According to HSE06 hybrid DFT, Cd4SSe2Te (R3m) has an E_form of -0.54 eV/atom.
At the r2SCAN meta-GGA level, Ti₂SSeTe₂ (P3m1, #156) (remark: doubtful: it includes the strain energy of another functional's geometry) shows an E_form of -1.11 eV/atom.
According to GGA-PBEsol, Ca2NH (P-3m1) has an E_form of -0.81 eV/atom.
According to r2SCAN+D3(BJ), HfSnZrSe5Te (Cm) has an E_form of -1.07 eV/atom.
At the GGA-PBEsol level, CGe6Si (P3m1) shows an E_form of 0.31 eV/atom.
According to GGA-PBEsol, K₂Cu₂SSe (Amm2, #38) has an E_form of -0.68 eV/atom.
According to HSE06 hybrid DFT, Au₂InSn₂Sb (P4̄m2, #115) has an E_form of -0.07 eV/atom.
According to PET-OMat-S (machine-learned potential), Ge2BiInTe5 (Cm) has an E_form of -0.13 eV/atom.
According to GGA-PBEsol, Y3TiB8 (P6/mmm) has an E_form of -0.68 eV/atom.
According to GGA-PBEsol, PbSnSSe (R3m, #160) has an E_form of -0.50 eV/atom.
At the r2SCAN meta-GGA level, YGaSe₂ (Pm, #6) shows an E_form of -1.46 eV/atom.
According to OFR2, GaBNAs (P6̄m2, #187) (remark: doubtful: it includes the strain energy of another functional's geometry) has an E_form of 0.08 eV/atom.
At the vdW-DF level, NbVP (P6̄2m, #189) (remark: doubtful: it includes the strain energy of another functional's geometry) shows an E_form of -0.72 eV/atom.
At the r2SCAN meta-GGA level, ScZr4Cu (P4/mmm) shows an E_form of -0.04 eV/atom.
According to SCAN+rVV10, CuYTe₂ (I4̄2d, #122) (remark: doubtful: it includes the strain energy of another functional's geometry) has an E_form of -0.75 eV/atom.
At the DFT-LDA level, Ba₂Cu₂HfSe₄S (Cm, #8) (remark: doubtful: it includes the strain energy of another functional's geometry) shows an E_form of -1.35 eV/atom.
At the r2SCAN+SOC level, InGa5P3As3 (P3m1) shows an E_form of -0.44 eV/atom.
At the SevenNet-l3i5 (machine-learned potential) level, Y₅SbBi₄ (Immm, #71) shows an E_form of -0.95 eV/atom.
At the r2SCAN meta-GGA level, ScTiFe₃Re (R3m, #160) (remark: not the ground state; doubtful) shows an E_form of -0.16 eV/atom.
At the r2SCAN meta-GGA level, PtAlSi (P4/nmm, #129) shows an E_form of -0.75 eV/atom.
According to r2SCAN meta-GGA, AgCuZnSnSe₄ (I4̄, #82) has an E_form of -0.45 eV/atom.
According to WC, MoRhP (P6̄2m, #189) (remark: doubtful: it includes the strain energy of another functional's geometry) has an E_form of -0.63 eV/atom.
At the DFT-LDA level, Zr₄AgAl₃ (I4/mmm, #139) shows an E_form of -0.39 eV/atom.
According to r2SCAN meta-GGA, chalcopyrite BeSiAs2 (I-42d) has an E_form of -0.30 eV/atom.
According to r2SCAN meta-GGA, CdZn₃TeSe₃ (Pm, #6) has an E_form of -0.73 eV/atom.
According to AM05, LaGaSe₂ (Pmn2₁, #31) has an E_form of -1.37 eV/atom.
According to r2SCAN meta-GGA, Sr₂IrH₅ (I4mm, #107) has an E_form of -0.70 eV/atom.
According to GGA-PBEsol, NbTa₂W₃ (P2/m, #10) has an E_form of -0.06 eV/atom.
At the DFT-LDA level, CdHg4Zn3S8 (P3m1) shows an E_form of -0.53 eV/atom.
According to GGA-PBEsol, Zr₅MoN₆ (P3̄m1, #164) has an E_form of -1.65 eV/atom.
According to BLYP, NaAgZnSnS₄ (I4̄, #82) has an E_form of -0.65 eV/atom.
At the HSE06 hybrid DFT level, InY₄Ga₃ (P4/mmm, #123) (remark: doubtful: it includes the strain energy of another functional's geometry) shows an E_form of -0.63 eV/atom.